Computed values

cyclo[CCCH₂CHCCCHCH]_ad → CCH₂CHCCCHCHC_ad on the (100) surface of Ir; harmonic transition-state theory on optB88-vdW//rev-vdW-DF2 (remark: the same calculation in rev-vdW-DF2 missed its lab check on barriers); log10 of the forward rate constant in s⁻¹ (200 °C): 1.7; log10 of the forward rate constant in s⁻¹ (300 °C): 3.8; log10 of the forward rate constant in s⁻¹ (400 °C): 5.3; log10 of the backward rate constant in s⁻¹ (300 °C): -3.9